| compound | space group | functional | V/N [A^3/atom] |
|---|---|---|---|
| VMo3Si8 | P4/mmm | r2SCAN | 13.2 |